Simulation summary

Q: What does HSE give for the (001) surface of SrOsO3 [C2/m] (4.1 Å film)?
A: The electron affinity is 3.56 eV.

Q: What does r2SCAN+D3(BJ)-ATM give for α-SrUO4(11-20) (7.8 Å thick layer)?
A: The electron affinity is 2.81 eV.

Q: What does GGA-PBEsol give for the (010) surface of SrHOBr [C2/m] (8.5 Å film)?
A: The electron affinity is 1.85 eV.

Task: estimate the MS0 result for Ba5Bi2O2(001) [C2/m] (15.5 Å thick layer).
Answer: electron affinity 1.79 eV

Q: What does r²SCAN give for NaSe(11-20) [P63/mmc] (11.6 Å thick layer)?
A: The electron affinity is 3.51 eV.

Q: What does r²SCAN give for Cs2KRhF6(110) [Fm-3m] (9.6 Å thick layer)?
A: The electron affinity is 2.71 eV.

Q: What does LDA give for InAl4N5(100) [I-4] (3.5 Å thick layer)?
A: The electron affinity is 5.55 eV.

Q: What does r²SCAN give for an isolated sheet of Ti2Pt3S5Se5 [Cm] (1-layer-thick film) (remark: doubtful)?
A: The electron affinity is 5.16 eV.

Task: estimate the HSE result for CaAuSb(10-10) [P63mc] (16.1 Å thick layer).
Answer: electron affinity 3.72 eV

Task: estimate the GGA-PBEsol result for BaLaNO(010) [Pca21] (8.6 Å thick layer).
Answer: electron affinity 1.05 eV

Task: estimate the r²SCAN result for Ga3Al2NP4(010) [Cm] (3.7 Å thick layer).
Answer: electron affinity 3.46 eV

Task: estimate the HSE12+SOC result for the (010) surface of Ba3MgGe2 [Ibam] (23.0 Å film).
Answer: electron affinity 1.57 eV